DFT results

r2SCAN gives AlMg3Cu8GdSi3Te4Se12 [Pm, monoclinic] a formation energy from the elements of -0.64 eV atom⁻¹.
r2SCAN+rVV10 predicts that YGdRb2O4 [P2/m, monoclinic] has a formation energy from the elements of -2.97 eV atom⁻¹.
r2SCAN predicts that Ba3B2N4 [P212121] has a formation energy from the elements of -1.23 eV atom⁻¹.
HSE06 gives alpha-Si3N4 a formation energy from the elements of -1.19 eV atom⁻¹. When it is measured, the formation enthalpy is -828.9 kJ/mol (α).